homogeneous gas reaction in which Ru(CO)3 oxidatively adds HBr to afford RuHBr(CO)3 / PW6B95-D3(BJ)//ωB97X-D3(BJ) (remark: the same calculation in ωB97M-V missed its lab check on transition metals' reaction enthalpies) / ΔH_rxn at 298 K: -218.1 kJ/mol
SiMe3(NHSiMe3) adsorbed on hydroxylated monoclinic HfO2(-111), with 2.3 terminal OH, 2.3 bridging OH and 2.3 H2O per nm², coverage 0.76 per nm², intact / HSE06-D3//r2SCAN+rVV10 (remark: not checked against measurements) / energy of adsorption, negative when adsorption is favorable: -1.19 eV